TlMnAsI6 (P312, #149), (11-20) surface plane, film thickness 7.3 Å by HSE -> CBM depth below vacuum 3.65 eV
Ag2HgSiSeTe3 (Cm, #8), (010) surface plane, film thickness 8.8 Å by HSE -> CBM depth below vacuum 3.90 eV
LiCaGaF6 (P312, #149), (11-20) surface plane, film thickness 10.2 Å by HSE -> CBM depth below vacuum 2.46 eV
Ag2TeO3 (silver tellurite) (P21/c, #14), (001) surface plane, film thickness 3.6 Å by HSE12s -> CBM depth below vacuum 2.21 eV
MgNiO3 (R-3), (0001) surface, 9.0 Å film by r2SCAN+rVV10 -> CBM depth below vacuum 6.35 eV
LaHfSbO6 (P312, #149), (11-20) surface plane, film thickness 8.1 Å by HSE -> CBM depth below vacuum 3.52 eV
Cs2CaCl2I2 (I4/mmm, #139), (100) surface plane, film thickness 10.8 Å by PBEsol+D3(BJ) -> CBM depth below vacuum 0.91 eV
Na3Ba3AsSb2, slab model of the (10-10) surface, film thickness ~7 Å, plane indexed on the ordered lattice, Ca replacing the outermost Ba atoms by mBEEF -> CBM depth below vacuum 3.36 eV
NaAuO2 (sodium aurate) (Cmcm, #63), (100) surface plane, film thickness 9.0 Å by GGA-PBEsol -> CBM depth below vacuum 3.95 eV
Pb3CdSSe3 (Imm2, #44), two-dimensional crystal, number of layers: 1 by HLE17 (remark: doubtful) -> CBM depth below vacuum 3.99 eV
cadmium silicon phosphide chalcopyrite, (110) surface plane, film thickness 18.0 Å by HISS+SOC -> CBM depth below vacuum 4.12 eV
CsAsH (C2/m, #12), (010) surface plane, film thickness 11.3 Å by HSE -> CBM depth below vacuum 1.46 eV
HgGeSe (P21/m), (010) surface, 4.0 Å film by HSE -> CBM depth below vacuum 3.65 eV
Cs3BP2 (C2/c, #15), (110) surface plane, film thickness 19.8 Å by HSE -> CBM depth below vacuum 0.98 eV
TiSi3C4 (Cm, #8), (010) surface plane, film thickness 4.7 Å by HSEsol -> CBM depth below vacuum 4.36 eV
Sr2VN3 (C2/c, #15), (001) surface plane, film thickness 18.3 Å by rMS-RPBEl -> CBM depth below vacuum 1.84 eV
AuAlS2 (P2/c, #13), (010) surface plane, film thickness 10.6 Å by r²SCAN -> CBM depth below vacuum 3.69 eV
CaMgSb2, (100) film, about 9 Å thick ({100} on the underlying tetragonal axes), with Zn for the outermost Mg by HSE -> CBM depth below vacuum 3.88 eV
FrKCl2 (R-3m, #166), (11-20) surface plane, film thickness 9.3 Å by PBEsol+SOC -> CBM depth below vacuum 1.52 eV
ordered Mg0.5Cd0.25Zn0.25O (I-42m, #121), (100) surface plane, film thickness 11.8 Å by DFT-LDA -> CBM depth below vacuum 6.17 eV
LaSO (Cmce, #64), (110) surface plane, film thickness 10.7 Å by HSE06@PBE -> CBM depth below vacuum 1.33 eV
CsAu2F7 (C2/c, #15), (001) surface plane, film thickness 6.3 Å by HSE -> CBM depth below vacuum 4.91 eV
Ga3N2P (P3m1, #156), (11-20) surface plane, film thickness 10.2 Å by r²SCAN -> CBM depth below vacuum 4.33 eV
SbAsTe3 (C2/m, #12), two-dimensional crystal, 2-layer stack by r2SCAN+D4 -> CBM depth below vacuum 4.29 eV